Simulation summary

formula	space group	case	theory	result
Co₃InSn₂	P4mm, No. 99	-	rev-vdW-DF2	formation energy per atom 0.15 eV atom⁻¹
La₂GeBr₂	P3̄m1, No. 164	+3.38% shear strain between [1-100] and [11-20]	TPSSh	calculated energy gap 0.62 eV